Compound	Symmetry	System	Functional	Remark	Formation energy [eV]
ZnSe	P6422, No. 181	H_i×, 24-atom simulation cell, Zn-rich chemical potentials	DFT-LDA	doubtful	1.65
CdI2-type SnSe2	-	Se_i×, 27-atom simulation cell, Sn-rich chemical potentials	PBE+D3(BJ)	-	2.32